crystal, symmetry, system, functional, result
WMoO6, Pm, biaxially strained by +3% in the (001) plane, rVV10, lattice constant a 3.992 Å; lattice constant b 3.858 Å; lattice constant c 7.016 Å; density 5.958 g/cm³; mean distance to the nearest neighbour 1.798 Å; shortest distance from O to its first shell of neighbours 1.688 Å
Pd2Ni2GeSi3, Pm, biaxially strained by +0.75% in the (010) plane, r²SCAN, lattice constant a 5.486 Å; lattice constant b 3.380 Å; lattice constant c 5.971 Å; density 7.305 g/cm³; mean distance to the nearest neighbour 2.365 Å; shortest distance from Ge to its first shell of neighbours 2.412 Å
Al2TaNbO8, Cm, -, GGA-PBEsol, lattice constant a 12.16 Å; lattice constant b 3.777 Å; lattice constant c 6.464 Å; density 5.353 g/cm³; mean distance to the nearest neighbour 1.865 Å; β of the conventional cell 107.8 °
GaAlN2, P3m1, biaxially strained by -1.6% in the (11-20) plane, GGA-PBE, lattice constant a 3.144 Å; lattice constant c 10.11 Å; density 4.724 g/cm³; mean distance to the nearest neighbour 1.908 Å; shortest distance from Ga to its first shell of neighbours 1.931 Å; longest distance from Ga to its first shell of neighbours 1.966 Å
MnCoPd2, Pmmm, -, GGA-PBE, lattice constant a 2.771 Å; lattice constant b 3.722 Å; lattice constant c 5.465 Å; density 9.627 g/cm³; mean distance to the nearest neighbour 2.680 Å; shortest distance from Mn to its first shell of neighbours 2.709 Å
W3Re, Immm, -, r²SCAN, lattice constant a 3.151 Å; lattice constant b 4.461 Å; lattice constant c 8.921 Å; density 19.54 g/cm³; mean distance to the nearest neighbour 2.718 Å; shortest distance from W to its first shell of neighbours 2.714 Å
Sr2RuSnO6, C2/m, +3% uniaxial strain along [001], GGA-PBE, lattice constant a 9.883 Å; lattice constant b 5.624 Å; lattice constant c 5.944 Å; density 6.115 g/cm³; mean distance to the nearest neighbour 2.133 Å; shortest distance from Sn to its first shell of neighbours 2.076 Å
NaLaBiI, P4/mmm, -, GGA-PBE, lattice constant a 4.652 Å; lattice constant c 6.693 Å; density 5.706 g/cm³; mean distance to the nearest neighbour 3.290 Å